Calculated properties

Within r2SCAN, a (0001)-oriented Mg₃B₁₄C₆N₈ surface (P3̄) is found to have an ionization energy of 5.7 eV. a (2̄41)-oriented Al₃TaO₇ surface (P1̄) was studied in r2SCAN, where its ionization energy equals 7.7 eV. Within r2SCAN, the (010) surface of Cs3ErAs2 (Ibam) (remark: 4f levels left out) is found to have an ionization energy of 1.6 eV. Within r2SCAN, a (010)-oriented Ba₃La₂GeS₄ surface (Cm) is found to have an ionization energy of 2.9 eV. a (111)-oriented Mg₂Si surface (Fm3̄m) was studied in r2SCAN, where its ionization energy equals 3.4 eV. a (011)-oriented Y₂Be₂FeSi₂O₁₀ surface (P2₁/c) was studied in r2SCAN, where its ionization energy equals 4.2 eV. The (100) surface of ScAlF6 (Fm-3m) was studied in r2SCAN, where its ionization energy equals 10.3 eV. a (112)-oriented CrVO4-type InPO₄ surface was studied in r2SCAN+rVV10, where its ionization energy equals 8.2 eV. a (001)-oriented orthorhombic Ba₂SiO₄ surface (Pnma) was studied in r2SCAN, where its ionization energy equals 3.9 eV. a (100)-oriented YZr₂VO₈ surface (I4̄) was studied in r2SCAN, where its ionization energy equals 7.4 eV. a (111)-oriented CuTcO₄ surface (Fd3̄m) was studied in r2SCAN+U+rVV10, where its ionization energy equals 6.6 eV. Within r2SCAN+D4, a (0001)-oriented YCl₂ surface (P6₃/mmc) is found to have an ionization energy of 4.3 eV.